DFT results

## TaB<sub>2</sub> (P6/mmm), vacancy-assisted Pt migration, substitutional on the Ta site, paired with V_Ta
r2SCAN meta-GGA results
Bader charge on Pt in the most stable configuration: -0.48 e
magnetic moment of Pt in the lowest-energy state: 0 Bohr magnetons
relaxation volume in the lowest-energy state: 0.5 Å^3
nearest platinum-boron separation in the lowest-energy state: 2.08 Å

## pristine Pt(111), surface Pt atom (bonded to 9 Pt, and to Cl of the adsorbate; level with the adsorbate-free surface's top heavy atom; one of 3 alike) beside adsorbed atomic Cl, areal coverage of 0.94 per square nanometer
r²SCAN on r²SCAN+rVV10 geometries results
net Bader charge of the platinum atom in the ground state: 0.05 e
atoms-in-molecules (AIM) charge on Pt with the core vacancy present and its charge counted: 0.09 e